First-principles data

compound	symmetry	case	measured	method	remark	result
K4CdP2 (potassium cadmium phosphide)	R-3m	+0.8% uniaxial strain along [11-20]	-	MS2	-	mean electron effective mass 0.29 electron masses
MgCd2HgSe4 (magnesium cadmium mercury selenide)	Pmm2	-	-	PBE	-	mean electron effective mass 0.06 electron masses
TiO2	Pnma	-1% biaxial strain in the (010) plane	unstrained TiO2 (anatase, I41/amd): smallest direct gap = 3.5 eV	PBEsol+U	-	theoretical smallest direct gap 3.557 eV
PbAs2S4	Pnma	at 6 GPa	-	PBE	-	mean electron effective mass 0.29 electron masses
cubic zinc monosulfide	-	-1% uniaxial strain along [110]	unstrained ZnS (β, F-43m): band gap = 3.6 eV (0 K)	GW (G₀W₀@PBE)	-	theoretical band gap 3.11 eV
ordered KCl0.75Br0.25	R-3m	+3% biaxial strain in the (0001) plane	-	HSE06	-	theoretical band gap 5.92 eV
Ge2PBr	-	2D form, +1% biaxial strain in its plane	-	HSE03	-	ionization potential 5.69 eV
Mo2V2S7Te	P3m1	-2% biaxial strain in the (0001) plane	-	PBE+D3(BJ)	-	volume 17.0 Å³ per atom
intermetallic Mn3CoNi4	Cmmm	-	-	MEAM (force field)	doubtful: it relaxed to a cell whose proportions differ from the given one's by over 8%; without LO-TO splitting	highest zone-center phonon frequency 283 cm⁻¹
L12 CoPd3	-	-	-	EAM (force field)	-	bulk modulus 204 GPa
nickel monosilicide	Pmmn	at 8 GPa	-	PBEsol	-	lowest optical phonon at the zone centre (negative if imaginary) 205.1 cm⁻¹
ordered Ta0.5Nb0.5C	R-3m	+0.75% uniaxial strain along [0001]	-	MACE-MPA-0 (machine-learned potential)	-	energy relative to the unstrained cell 0.823 meV/atom; uniaxial stress, positive in tension 3.108 GPa
MnNiC2O6	R-3	-	-	PBE	-	net magnetic moment 0.30 μB per atom
intermetallic LaAl4	I4/mmm	-	-	RPBE	-	density of states within about 0.2 eV of the Fermi level 0.515 states/eV per atom
calcium titanium trioxide	Pm-3m	on the lattice of PbTiO3	-	PBEsol	-	mean electron effective mass 0.56 electron masses
Nb4CN3	R-3m	-	-	PET-OMAD-S (machine-learned potential)	-	bulk modulus 285 GPa